First-principles data

Hg4Se2STe in Amm2, no. 38 was studied in r²SCAN, where its highest zone-centre vibration of the computed cell equals 228.3 cm⁻¹ and its energy of mixing from Hg4S3Te and Hg4Se3Te in the Amm2 structure equals 4.501 meV/atom. Within r²SCAN, MoO3 in P-42_1m, no. 113 is found to have a highest zone-centre vibration of the computed cell of 1018 cm⁻¹. Within optPBE-vdW, Ba2ZrSnO6 in Fm-3m is found to have a highest zone-centre vibration of the computed cell of 741.7 cm⁻¹. Within HSE03, SnPb5Te6 in P-31m, no. 162 is found to have a highest zone-centre vibration of the computed cell of 107.7 cm⁻¹ and an energy of mixing from PbTe and SnTe in the P63/mmc structure of 1.932 meV/atom. Within LDA, BSeCl in Amm2, no. 38 is found to have a highest zone-centre vibration of the computed cell of 1036 cm⁻¹. HfZrTaN3 in C2/c, no. 15 was studied in PET-OMAD-S (machine-learned potential), where its highest zone-centre vibration of the computed cell equals 572.7 cm⁻¹. Within PET-OMat-S (machine-learned potential), EuLaZnIn in Imm2 is found to have a highest zone-centre vibration of the computed cell of 112.5 cm⁻¹. Within r²SCAN, MgZn2SSeTe in P1 is found to have a highest zone-centre vibration of the computed cell of 344.4 cm⁻¹ and an energy of mixing from Zn3SSeTe and Mg3SSeTe in the Cm structure of 19.97 meV/atom.